Simulation summary

r²SCAN+rVV10 with HSE06 band edges predicts that P-6m2 MoP(10-10) on Ia-3 In2O3(100) (remark: this method failed a lab check: a barrier's change between two metals on one substrate) has a φBn of -0.0673 eV and a φBp of 2.67 eV.

In the lab, Ag on SiO2 (amorphous) shows a Schottky barrier for electrons of 4.2 eV (film, metal Fermi level to SiO2 conduction band edge). r²SCAN+rVV10 with HSE06 band edges predicts that I4̄2d SiO₂ (101) with a Fm3̄m Ag (111) overlayer (remark: this method failed a lab check: a barrier's change between two metals on one substrate) has a φBn of 3.44 eV and a φBp of 4.39 eV.

r²SCAN+rVV10 with HSE06 band edges predicts that P-3m1 TiTe2(0001) on P-3m1 MgI2(0001) (remark: this method failed a lab check: a barrier's change between two metals on one substrate) has a φBn of 2.21 eV and a φBp of 1.93 eV.

r²SCAN+rVV10 with HSE06 band edges predicts that P3̄m1 MgI₂ (0001) with a P6₃/mmc Co (0001) overlayer (remark: this method failed a lab check: a barrier's change between two metals on one substrate) has a φBn of 0.933 eV and a φBp of 3.21 eV.

r²SCAN with HSE06 band edges gives a TiGe₂/InAs (100) stack (remark: this method failed a lab check: a barrier's change between two contacts on one III–V crystal; this method failed a lab check: a barrier's change between two nitrides or other such compounds on Si or Ge) a φBn of -0.552 eV and a φBp of 0.801 eV.

r²SCAN+rVV10 with HSE06 band edges gives Pna2₁ ZnSiN₂ (010) with a Fm3̄m Cu (100) overlayer (remark: this method failed a lab check: a barrier's change between two metals on one substrate) a φBn of 2.40 eV and a φBp of 2.48 eV.

r²SCAN+rVV10 with HSE06 band edges predicts that Fm3̄m MgO (100) with a Pm3̄m MgAu (110) overlayer, fit 2 (remark: this method failed a lab check: a barrier's change between two metals on one substrate) has a φBn of 3.34 eV and a φBp of 3.35 eV.

r²SCAN with HSE06 band edges gives Ho on BeTe(001) (remark: this method failed a lab check: a barrier's change between two contacts on one III–V crystal; this method failed a lab check: a barrier's change between two nitrides or other such compounds on Si or Ge; 4f levels left out) a φBn of 0.896 eV and a φBp of 1.51 eV.

r²SCAN+rVV10 with HSE06 band edges gives P6₃mc BeO (101̄0) with a Pmmn Cu₃Al (100) overlayer (remark: this method failed a lab check: a barrier's change between two metals on one substrate) a φBn of 4.93 eV and a φBp of 4.66 eV.

r²SCAN+rVV10 with HSE06 band edges predicts that Pbcn Rh₂S₃ (100) with a Pm3̄m SrMg (110) overlayer (remark: this method failed a lab check: a barrier's change between two metals on one substrate) has a φBn of 0.450 eV and a φBp of 0.695 eV.

r²SCAN+rVV10 with HSE06 band edges predicts that monolayer WS2 on graphite (remark: this method failed a lab check: a barrier's change between two contacts, against spectra) has a φBn of 0.718 eV and a φBp of 1.35 eV.

r²SCAN with HSE06 band edges predicts that a Sr/AlSb (110) stack (remark: this method failed a lab check: a barrier's change between two contacts on one III–V crystal; this method failed a lab check: a barrier's change between two nitrides or other such compounds on Si or Ge) has a φBn of 0.415 eV and a φBp of 1.16 eV.

r²SCAN+rVV10 with HSE06 band edges gives P6/mmm LaGa2(10-12) on Fm-3m NaBr(100) (remark: this method failed a lab check: a barrier's change between two metals on one substrate) a φBn of 0.129 eV and a φBp of 5.21 eV.

r²SCAN+rVV10 with HSE06 band edges predicts that Fd3̄m ZnAl₂O₄ (100) with a Fm3̄m Ag (100) overlayer, fit 3 (remark: this method failed a lab check: a barrier's change between two metals on one substrate) has a φBn of 2.82 eV and a φBp of 3.22 eV.

In the lab, Ta on ZnS shows a Schottky barrier for electrons of 1.1 eV (300 K, n-type, highest reported value). r²SCAN with HSE06 band edges predicts that Ta on ZnS(110) (remark: this method failed a lab check: a barrier's change between two contacts on one III–V crystal; this method failed a lab check: a barrier's change between two nitrides or other such compounds on Si or Ge) has a φBn of 0.814 eV and a φBp of 2.54 eV.

r²SCAN+rVV10 with HSE06 band edges gives Fm-3m Pt(100) on Imma Zn2SnO4(001) [spinel (100)] (remark: this method failed a lab check: a barrier's change between two metals on one substrate) a φBn of 0.655 eV and a φBp of 2.16 eV.

r²SCAN+rVV10 with HSE06 band edges predicts that Pm-3m TbHg(100) on Fm-3m BaO(100) (remark: this method failed a lab check: a barrier's change between two metals on one substrate; 4f levels left out) has a φBn of -0.0163 eV and a φBp of 3.24 eV.

r²SCAN+rVV10 with HSE06 band edges predicts that Fm-3m Al(100) on C2/m Ga2O3(100) (remark: this method failed a lab check: a barrier's change between two metals on one substrate) has a φBn of -0.0529 eV and a φBp of 4.22 eV.

r²SCAN with HSE06 band edges gives La on BAs(110) (remark: this method failed a lab check: a barrier's change between two contacts on one III–V crystal; this method failed a lab check: a barrier's change between two nitrides or other such compounds on Si or Ge) a φBn of 1.44 eV and a φBp of 0.322 eV.

r²SCAN+rVV10 with HSE06 band edges predicts that I4̄2m Cu₂CdSnTe₄ (101) with a R3̄m Sb (0001) overlayer (remark: this method failed a lab check: a barrier's change between two metals on one substrate) has a φBn of 0.387 eV and a φBp of 0.125 eV.

r²SCAN with hybrid band edges gives a-P₂Ti₂O₉ on a 4H-SiC substrate (remark: a learned potential made the glass; this method failed a lab check: barrier for electrons) a conduction-band offset (P₂Ti₂O₉ minus 4H-SiC) of 0.989 eV.

r²SCAN with HSE06 band edges predicts that a RuO₂/BeTe (001) stack (remark: this method failed a lab check: a barrier's change between two contacts on one III–V crystal; this method failed a lab check: a barrier's change between two nitrides or other such compounds on Si or Ge) has a φBn of 2.51 eV and a φBp of -0.101 eV.

r²SCAN with HSE06 band edges predicts that Eu on CdSe(10-10) (remark: this method failed a lab check: a barrier's change between two contacts on one III–V crystal; this method failed a lab check: a barrier's change between two nitrides or other such compounds on Si or Ge) has a φBn of -0.724 eV and a φBp of 2.14 eV.

r²SCAN+rVV10 with HSE06 band edges predicts that Pnnm CuSe2(010) on R-3c Ga2O3(10-11) (remark: this method failed a lab check: a barrier's change between two metals on one substrate) has a φBn of 1.44 eV and a φBp of 3.20 eV.